Calculated properties

DFT (r2SCAN) predicts that triclinic Rh5CdZnIn37 [P1] has a mean interband contribution to Im ε between 800 and 2500 nm of 83.1, a spectrally averaged (700–1350 nm) volume-normalised absorption of a small nanosphere in water of 2.5 μm² per μm³ and a spectrally averaged (400–700 nm) volume-normalised absorption of a small nanosphere in water of 10.1 μm² per μm³.